First-principles data

Crystal & Symmetry & System & Method & Remark & Result \\
\hline
V$_3$Ag$_2$(110) surface & I4/mmm & thickness t = 4.2 Å & r2SCAN+SOC & - & density of states within about 0.2 eV of the Fermi level 1.010 states/eV per atom \\
NbS & P3m1 & substitutional Bi impurity at the Nb site ($\mathrm{Bi_{Nb}}$), sublattice concentration 1/18 & PBEsol & - & substitution energy 4.54 eV \\
Ga$_4$SiGeSe$_2$ & I$\bar{4}$ & - & vdW-DF3-opt1 & - & energy of formation -0.27 eV/atom \\
Zn$_3$SeTe$_2$ & Cc & - & PET-OMat-S (machine-learned potential) & - & energy of formation -0.54 eV/atom \\
V$_2$Mo$_2$S$_4$Te$_3$Se & Pm & - & r2SCAN+D3(BJ) & - & net moment 0.15 μB/atom \\
Li$_4$SSe & P4/mmm & neutral Se-on-S antisite defect ($\mathrm{Se_{S}}$), periodic cell with 48 atoms & HSE06 & - & calculated widest gap near the Fermi level 3.821 eV; calculated gap between filled and empty levels 3.821 eV \\
MnNi$_6$Zn & P$\bar{6}$m2 & neutral vacant Ni site ($\mathrm{Va_{Ni}}$) (site 2 of 2), periodic cell with 24 atoms & r2SCAN & - & mean outward shift of the defect site's first shell of neighbours -0.016 Å; largest shift of a host atom 0.106 Å \\
LaAuZnAs$_2$ & P3m1 & - & r2SCAN+SOC & - & density of states within about 0.4 eV of the Fermi level 0.083 states/eV per atom \\
L10 TaIr & - & - & LDA & - & density of states within about 0.2 eV of the Fermi level 0.701 states/eV per atom; mean Fermi velocity 6.672 10⁵ m/s \\
In$_3$AlAs$_2$Sb$_2$ & Amm2 & substitutional Hg impurity at the In site ($\mathrm{Hg_{In}}$) (site 2 of 2), sublattice concentration 1/12 & r2SCAN & - & lattice constant a 4.343 Å; lattice constant b 8.840 Å; lattice constant c 12.56 Å; mean distance from the doped site to its 4 nearest neighbours 2.726 Å; change in volume per atom -0.288 % \\
CrIrAl2 & Fm-3m & - & PBEsol+SOC & - & density of states within about 0.2 eV of the Fermi level 0.631 states/eV per atom; largest spin moment on one atom 2.603 μB; largest orbital moment on one atom, in size 0.060 μB \\
Na$_2$SrSnCl$_6$ & R3 & substitutional Ca impurity at the Na site ($\mathrm{Ca_{Na}}$) (site 1 of 2), sublattice concentration 1/8 & r2SCAN+rVV10 & - & substitution energy -0.12 eV \\
Pd4CuIn & C2/m & Zn substituting for Pd (next to 2 Cu, 3 In and 7 Pd), 1 in 24 & PET-OMat-S (machine-learned potential) & - & substitution energy -0.37 eV \\
BaZnTiSe4 & P4/nbm & (100) surface, 8.1 Å film & HISS & - & calculated smallest direct gap 3.365 eV \\
Pt$_3$Au$_2$Cu$_4$(100) surface & C2/m & thickness t = 8.0 Å & r2SCAN & - & surface energy 1.73 J/m2 \\
Ti3Mo4RuN8 & Cm & neutral O interstitial, 32-atom cell, from the pure elements & WC & doubtful: it includes the strain energy of another functional's geometry & defect formation energy 1.95 eV \\